Calculated properties

Q: What does r2SCAN on HSE06 geometries give for the Si_Hf–O_i center in ferroelectric orthorhombic HfO2 (charge +1, spin 1/2, about C1 symmetry, nucleus: Si with 6 O at 1.72 to 1.89 Å, part of the defect, 1.81 Å from the atom with the most spin) (remark: the electron may be partly the host's own)?
A: The net unpaired spin inside the atomic Voronoi polyhedron is -0.006 electrons.

Q: What does HSE06 give for Ga on As's site next to a vacancy of As in zinc-blende GaAs (F-43m) (charge 0, spin 1/2, about C1 symmetry, nucleus: Ga with 4 Ga at 2.41 to 2.58 Å, part of the defect and with the most spin)?
A: The net unpaired spin inside the atomic Voronoi polyhedron is 0.237 electrons, the site-projected net spin of s character (PAW sphere) is 0.001 electrons, the Np↑ − Np↓ in the atom's PAW sphere is 0.188 electrons and the d contribution to the site's PAW-sphere spin magnetisation is 0.016 electrons.

Task: estimate the r2SCAN on HSE06 geometries result for the La_Hf–Ti_Hf center in tetragonal Hf1 O4 Si1 (I41/amd) (charge +1, spin 1, about C1 symmetry, nucleus: Si with 4 O at 1.60 to 1.64 Å, 1.64 Å from the atom with the most spin).
Answer: net unpaired spin inside the atomic Voronoi polyhedron -0.009 electrons

Task: estimate the HSE06 result for the Ca_Al–Ca_Al center in wurtzite AlN (P63mc) (charge -1, spin 1/2, about Cs symmetry, nucleus: Al with 4 N at 1.87 to 1.90 Å, 4.5 Å from the atom with the most spin, mean of 2 alike).
Answer: net unpaired spin inside the atomic Voronoi polyhedron 0.004 electrons, Np↑ − Np↓ in the atom's PAW sphere 0.003 electrons and d contribution to the site's PAW-sphere spin magnetisation 0.001 electrons

Q: What does HSE06 give for the C_Si–Mg_Si center in 4H-SiC (4H polytype, charge +1, spin 3/2, on the hexagonal site of Si and the quasi-cubic site of Si, about Cs symmetry, nucleus: Si with 4 C at 1.85 to 1.89 Å, 4.48 Å from the atom with the most spin, mean of 2 alike)?
A: The net unpaired spin inside the atomic Voronoi polyhedron is 0.004 electrons, the site-projected net spin of s character (PAW sphere) is -0.003 electrons, the Np↑ − Np↓ in the atom's PAW sphere is -0.002 electrons and the d contribution to the site's PAW-sphere spin magnetisation is 0.009 electrons.

Q: What does HSE06 give for the Re_Al defect in α-Al2O3 (charge -1, spin 1/2, about C1 symmetry, nucleus: Re with 6 O at 2.08 to 2.13 Å, part of the defect and with the most spin)?
A: The net unpaired spin inside the atomic Voronoi polyhedron is 0.777 electrons, the site-projected net spin of s character (PAW sphere) is 0.008 electrons, the Np↑ − Np↓ in the atom's PAW sphere is 0.008 electrons and the d contribution to the site's PAW-sphere spin magnetisation is 0.788 electrons.

Task: estimate the DD-PBE0 on HSE06 geometries result for the Rh_Ti defect in rutile (TiO2) (charge +2, spin 3/2, about C2 symmetry, nucleus: Rh with 6 O at 1.82 to 1.97 Å, part of the defect and with the most spin) (remark: the ground state is unsure).
Answer: net unpaired spin inside the atomic Voronoi polyhedron 1.285 electrons

Q: What does DD-PBE0 on HSE06 geometries give for the Y_Si defect in zincblende Si0.5Ge0.5 (an ordered alloy, charge 0, spin 1/2, about Cs symmetry, nucleus: Si with 4 Ge at 2.39 to 2.42 Å and 1 Y at 3.33 Å, 2.39 Å from the atom with the most spin) (remark: sensitive to the k-mesh)?
A: The net unpaired spin inside the atomic Voronoi polyhedron is 0.017 electrons.

Task: estimate the PBEsol on HSE06 geometries result for the Be_i defect in diamond cubic Si (charge +1, spin 1/2, about D3d symmetry, nucleus: Si with 4 Si at 2.35 to 2.36 Å, 3.56 Å from the atom with the most spin, mean of 6 alike).
Answer: net unpaired spin inside the atomic Voronoi polyhedron 0.021 electrons

Q: What does PBEsol on HSE06 geometries give for the Ag_Zn–Na_Zn center in wurtzite ZnO (P63mc) (charge -1, spin 1/2, about Cs symmetry, nucleus: Ag with 4 O at 2.02 to 2.26 Å, part of the defect and with the most spin) (remark: sensitive to the k-mesh)?
A: The net unpaired spin inside the atomic Voronoi polyhedron is 0.334 electrons.

Task: estimate the r2SCAN on HSE06 geometries result for C on O's site next to Hf on Zr's site in monoclinic ZrO2 (P21/c) (charge +3, spin 1/2, on the O site with 3 Zr at a mean 2.09 Å, about C1 symmetry, nucleus: C with 2 O at 1.38 to 1.39 Å, 2 Zr at 2.33 to 2.64 Å and 1 Hf at 2.46 Å, part of the defect and with the most spin).
Answer: net unpaired spin inside the atomic Voronoi polyhedron 0.518 electrons

Q: What does HSE06 give for the Al_Y–Al_Y center in C-type Y2O3 (charge -1, spin 1/2, on the Y site with 6 O at a mean 2.28 Å and the Y site with 6 O at a mean 2.28 Å, about C1 symmetry, nucleus: Y with 6 O at 2.21 to 2.41 Å, with the most spin)?
A: The net unpaired spin inside the atomic Voronoi polyhedron is 0.198 electrons, the site-projected net spin of s character (PAW sphere) is 0.011 electrons, the Np↑ − Np↓ in the atom's PAW sphere is 0.032 electrons, the d contribution to the site's PAW-sphere spin magnetisation is 0.084 electrons and the atomic f spin population ρf (PAW sphere) is 0.004 electrons.

Task: estimate the PBEsol on HSE06 geometries result for the S_O–Sn_Si center in α-quartz SiO2 (charge -1, spin 1/2, about C1 symmetry, nucleus: Si with 4 O at 1.57 to 1.63 Å, 3.37 Å from the atom with the most spin).
Answer: net unpaired spin inside the atomic Voronoi polyhedron 0.002 electrons

Task: estimate the r2SCAN on HSE06 geometries result for the S_Ge–Si_Ge center in diamond-cubic Ge (Fd-3m) (at the measured lattice, charge +1, spin 1/2, about Cs symmetry, nucleus: Ge with 4 Ge at 2.42 to 2.44 Å, 2.42 Å from the atom with the most spin).
Answer: net unpaired spin inside the atomic Voronoi polyhedron 0.035 electrons

Task: estimate the HSE06 result for the Se_P–V_P center in zincblende InP (charge +1, spin 1/2, about C1 symmetry, nucleus: In with 3 P at 2.56 to 2.62 Å and 1 In at 3.29 Å, 4.1 Å from the atom with the most spin) (remark: this charge is never the stable one).
Answer: net unpaired spin inside the atomic Voronoi polyhedron 0.191 electrons, site-projected net spin of s character (PAW sphere) 0.058 electrons, Np↑ − Np↓ in the atom's PAW sphere 0.094 electrons and d contribution to the site's PAW-sphere spin magnetisation 0.003 electrons

Q: What does DD-PBE0 on HSE06 geometries give for the O_P–Si_Ga center in zincblende GaP (F-43m) (charge +1, spin 1/2, about Cs symmetry, nucleus: P with 4 Ga at 2.33 to 2.38 Å, 2.33 Å from the atom with the most spin, mean of 2 alike) (remark: this charge is never the stable one)?
A: The net unpaired spin inside the atomic Voronoi polyhedron is 0.034 electrons.

Q: What does r2SCAN on HSE06 geometries give for Ta on Hf's site in HfZrO4 (Pc) (polar orthorhombic phase, Hf and Zr in alternate (001) planes, charge 0, spin 1/2, about C1 symmetry, nucleus: Zr with 7 O at 2.04 to 2.26 Å, 3.46 Å from the atom with the most spin)?
A: The net unpaired spin inside the atomic Voronoi polyhedron is 0.013 electrons.

Task: estimate the PBEsol on HSE06 geometries result for the Al_La–N_O center in hexagonal La2O3 (P-3m1) (charge +2, spin 1/2, on the O site with 4 La at a mean 2.39 Å, about C1 symmetry, nucleus: La with 7 O at 2.33 to 2.82 Å and 1 N at 2.88 Å, 2.88 Å from the atom with the most spin).
Answer: net unpaired spin inside the atomic Voronoi polyhedron 0.012 electrons

Q: What does r2SCAN on HSE06 geometries give for Pd on Ga's site in wurtzite GaN (P63mc) (charge 0, spin 3/2, about C3v symmetry, nucleus: Pd with 4 N at 2.09 Å, part of the defect and with the most spin)?
A: The net unpaired spin inside the atomic Voronoi polyhedron is 1.383 electrons.

Q: What does r2SCAN on HSE06 geometries give for the Al_Si–V_O center in zircon (ZrSiO4) (charge 0, spin 1/2, about Cs symmetry, nucleus: Si with 4 O at 1.63 to 1.65 Å, 5.51 Å from the atom with the most spin)?
A: The net unpaired spin inside the atomic Voronoi polyhedron is 0.004 electrons.

Q: What does r2SCAN on HSE06 geometries give for the Be_C–C_i center in cubic C (Fd-3m) (charge -1, spin 1/2, about C1 symmetry, nucleus: C with 4 C at 1.44 to 1.57 Å, 2.26 Å from the atom with the most spin) (remark: this charge is never the stable one)?
A: The net unpaired spin inside the atomic Voronoi polyhedron is 0.045 electrons.